DFT results

At the r2SCAN-D4//ωB97X-D3(BJ) level, cleavage of the CH2Cl–H bond in gas-phase CH3Cl (remark: not checked against measurements) shows a D_0 of 3.97 eV.
According to B2GP-PLYP-D3(BJ)//ωB97X-D3(BJ), the gas-phase dissociation CuF(vtms) → Cu(vtms) + F (vtms: vinyltrimethylsilane) (remark: not checked against measurements) has a D_0 of 5.86 eV.
According to r2SCAN-D4//ωB97X-D3(BJ), the gas-phase dissociation NHMe → CH2=NH + H (parent molecule: methylaminyl radical) (remark: not checked against measurements) has a D_0 of 1.53 eV.
At the ωB97M-V//ωB97X-D3(BJ) level, the gas-phase dissociation Ge(CH2SiMe3)Cl3 → Ge(CH2SiMe3)Cl2 + Cl (remark: not checked against measurements) shows a D_0 of 3.99 eV.
At the CCSD(T)//ωB97X-D3(BJ) level, the gas-phase dissociation Mg(allyl)2 → Mg(allyl) + allyl (remark: not checked against measurements) shows a D_0 of 2.23 eV.
At the r2SCAN-D4//ωB97X-D3(BJ) level, SnH(OH)2(g) dissociating to SnH(OH)(g) and OH(g) (remark: not checked against measurements) shows a D_0 of 2.49 eV.
According to PBE0-D3(BJ)//ωB97X-D3(BJ), the gas-phase dissociation SiH2FI → SiH2F + I (remark: not checked against measurements) has a D_0 of 3.26 eV.
At the CCSD(T)//ωB97X-D3(BJ) level, the gas-phase dissociation CuCl(CNMe) → CuCl + CNMe (CNMe: methyl isocyanide) (remark: not checked against measurements) shows a D_0 of 2.44 eV.